LAK + Boltzmann transport with a constant mean free path gives AuMg₃ (P6₃/mmc) (structure optimized with r2SCAN) (remark: the same calculation in r2SCAN missed its lab check) an ordinary weak-field Hall coefficient at 295 K (negative if electron-like) (field along a) of 2.99 ×10⁻¹⁰ m³/C, an ordinary weak-field Hall coefficient at 295 K (negative if electron-like) (field along c) of 1.43 ×10⁻¹⁰ m³/C and an ordinary weak-field Hall coefficient at 295 K (negative if electron-like) (averaged over directions) of 2.47 ×10⁻¹⁰ m³/C.
r²SCAN + Boltzmann transport with a constant relaxation time predicts that O₂Os (Pa3̄) (structure optimized with r2SCAN) (remark: this method missed its lab check on Hall coefficients for a constant mean free path) has an ordinary weak-field Hall coefficient at 295 K (negative if electron-like) of 2.26 ×10⁻¹⁰ m³/C.
r²SCAN + Boltzmann transport with a constant relaxation time predicts that MoP₄ (C2/c) (DFT-r2SCAN optimised structure, a0 < c0 < b0) (remark: this method missed its lab check on Hall coefficients for a constant mean free path; its Fermi surface is small, so slight doping could change this greatly; a component's sign depends on the scattering that is assumed) has an ordinary weak-field Hall coefficient at 295 K (negative if electron-like) (averaged over directions) of -9.22 ×10⁻¹⁰ m³/C.
r²SCAN + Boltzmann transport with a constant mean free path gives Ru7B3 (P63mc) (r2SCAN structure) (remark: this method missed its lab check) an ordinary weak-field Hall coefficient at 295 K (negative if electron-like) (field along a) of 1.30 ×10⁻¹⁰ m³/C, an ordinary weak-field Hall coefficient at 295 K (negative if electron-like) (field along c) of 4.26 ×10⁻¹⁰ m³/C and an ordinary weak-field Hall coefficient at 295 K (negative if electron-like) (averaged over directions) of 2.29 ×10⁻¹⁰ m³/C.
PBEsol + Boltzmann transport with a constant relaxation time predicts that Sr3Al2Si2 (Immm) (r2SCAN structure, axes a < b < c) (remark: the same calculation in r2SCAN missed its lab check on Hall coefficients for a constant mean free path; a component's sign depends on the scattering that is assumed; so anisotropic that a polycrystal's value can lie far from the mean) has an ordinary weak-field Hall coefficient at 295 K (negative if electron-like) (field along a) of 4.07 ×10⁻¹⁰ m³/C, an ordinary weak-field Hall coefficient at 295 K (negative if electron-like) (field along b) of -3.39 ×10⁻¹⁰ m³/C, an ordinary weak-field Hall coefficient at 295 K (negative if electron-like) (field along c) of 4.85 ×10⁻¹⁰ m³/C and an ordinary weak-field Hall coefficient at 295 K (negative if electron-like) (averaged over directions) of 1.84 ×10⁻¹⁰ m³/C.
PBEsol + Boltzmann transport with a constant relaxation time gives CPbSc₃ (Pm3̄m) (structure optimized with r2SCAN) (remark: the same calculation in r2SCAN missed its lab check on Hall coefficients for a constant mean free path) an ordinary weak-field Hall coefficient at 295 K (negative if electron-like) of -4.50 ×10⁻¹⁰ m³/C.
LAK + Boltzmann transport with a constant mean free path predicts that B₂Li₂Rh₃ (Pbam) (r²SCAN geometry, c < a < b setting) (remark: the same calculation in r2SCAN missed its lab check; the mean Hall coefficient's sign depends on the scattering that is assumed) has an ordinary weak-field Hall coefficient at 295 K (negative if electron-like) (field along a) of 6.13 ×10⁻¹⁰ m³/C, an ordinary weak-field Hall coefficient at 295 K (negative if electron-like) (field along b) of 5.05 ×10⁻¹⁰ m³/C, an ordinary weak-field Hall coefficient at 295 K (negative if electron-like) (field along c) of -8.51 ×10⁻¹⁰ m³/C and an ordinary weak-field Hall coefficient at 295 K (negative if electron-like) (averaged over directions) of 0.892 ×10⁻¹⁰ m³/C.
LAK + Boltzmann transport with a constant relaxation time gives TaBe12 (I4/mmm) (r2SCAN structure) (remark: the same calculation in r2SCAN missed its lab check on Hall coefficients for a constant mean free path) an ordinary weak-field Hall coefficient at 295 K (negative if electron-like) (field along a) of 3.80 ×10⁻¹⁰ m³/C, an ordinary weak-field Hall coefficient at 295 K (negative if electron-like) (field along c) of 6.67 ×10⁻¹⁰ m³/C and an ordinary weak-field Hall coefficient at 295 K (negative if electron-like) (averaged over directions) of 4.76 ×10⁻¹⁰ m³/C.
r²SCAN + Boltzmann transport with a constant relaxation time predicts that MoSi2-type AlAu₂ (I4/mmm) (structure optimized with r2SCAN) (remark: this method missed its lab check on Hall coefficients for a constant mean free path; the lattice has imaginary phonons at 295 K in one or more functionals) has an ordinary weak-field Hall coefficient at 295 K (negative if electron-like) (field along a) of 0.634 ×10⁻¹⁰ m³/C, an ordinary weak-field Hall coefficient at 295 K (negative if electron-like) (field along c) of 0.344 ×10⁻¹⁰ m³/C and an ordinary weak-field Hall coefficient at 295 K (negative if electron-like) (averaged over directions) of 0.537 ×10⁻¹⁰ m³/C.
LAK + Boltzmann transport with a constant mean free path predicts that NbOsTe₄ (Pmn2₁) (crystal structure from r²SCAN, cell edges a, b, c in order of increasing length) (remark: the same calculation in r2SCAN missed its lab check; without dispersion, so weakly bound layers or chains may lie too far apart; so anisotropic that a polycrystal's value can lie far from the mean) has an ordinary weak-field Hall coefficient at 295 K (negative if electron-like) (field along a) of 36.1 ×10⁻¹⁰ m³/C, an ordinary weak-field Hall coefficient at 295 K (negative if electron-like) (field along b) of 14.2 ×10⁻¹⁰ m³/C, an ordinary weak-field Hall coefficient at 295 K (negative if electron-like) (field along c) of 16.2 ×10⁻¹⁰ m³/C and an ordinary weak-field Hall coefficient at 295 K (negative if electron-like) (averaged over directions) of 22.2 ×10⁻¹⁰ m³/C.
r²SCAN + Boltzmann transport with a constant relaxation time gives Ag₂BaGe₂ (I4/mmm) (structure optimized with r2SCAN) (remark: this method missed its lab check on Hall coefficients for a constant mean free path) an ordinary weak-field Hall coefficient at 295 K (negative if electron-like) (field along a) of 0.419 ×10⁻¹⁰ m³/C, an ordinary weak-field Hall coefficient at 295 K (negative if electron-like) (field along c) of -0.517 ×10⁻¹⁰ m³/C and an ordinary weak-field Hall coefficient at 295 K (negative if electron-like) (averaged over directions) of 0.107 ×10⁻¹⁰ m³/C.
PBEsol + Boltzmann transport with a constant mean free path gives BaPd₂Sb₂ (I4/mmm) (structure optimized with r2SCAN) (remark: the same calculation in r2SCAN missed its lab check; without dispersion, so weakly bound layers or chains may lie too far apart) an ordinary weak-field Hall coefficient at 295 K (negative if electron-like) (field along a) of 1.15 ×10⁻¹⁰ m³/C, an ordinary weak-field Hall coefficient at 295 K (negative if electron-like) (field along c) of -1.04 ×10⁻¹⁰ m³/C and an ordinary weak-field Hall coefficient at 295 K (negative if electron-like) (averaged over directions) of 0.418 ×10⁻¹⁰ m³/C.
HSE06 + Boltzmann transport with a constant mean free path gives antiperovskite CLa₃Pb (structure optimized with r2SCAN) (remark: the same calculation in r2SCAN missed its lab check) an ordinary weak-field Hall coefficient at 295 K (negative if electron-like) of -8.21 ×10⁻¹⁰ m³/C.
r²SCAN + Boltzmann transport with electron-phonon scattering gives AuCu3-type LaSn₃ (remark: this method missed its lab check on Hall coefficients for a constant mean free path; may not be converged) an ordinary weak-field Hall coefficient at 295 K (negative if electron-like) of -0.249 ×10⁻¹⁰ m³/C and a phonon-limited Hall mobility at 295 K of 0.93 cm²/(V s).
r²SCAN + Boltzmann transport with a constant relaxation time gives B2 PdBe (Pm-3m) (r2SCAN structure) (remark: this method missed its lab check on Hall coefficients for a constant mean free path; the lattice has imaginary phonons at 295 K in one or more functionals; the mean Hall coefficient's sign depends on the scattering that is assumed) an ordinary weak-field Hall coefficient at 295 K (negative if electron-like) of 0.622 ×10⁻¹⁰ m³/C.
HSE06 + Boltzmann transport with a constant mean free path gives Nb5Pt3O (P63/mcm) (r2SCAN structure) (remark: the same calculation in r2SCAN missed its lab check; the mean Hall coefficient's sign depends on the scattering that is assumed; may not be converged; so anisotropic that a polycrystal's value can lie far from the mean) an ordinary weak-field Hall coefficient at 295 K (negative if electron-like) (field along a) of 9.65 ×10⁻¹⁰ m³/C, an ordinary weak-field Hall coefficient at 295 K (negative if electron-like) (field along c) of 8.48 ×10⁻¹⁰ m³/C and an ordinary weak-field Hall coefficient at 295 K (negative if electron-like) (averaged over directions) of 9.26 ×10⁻¹⁰ m³/C.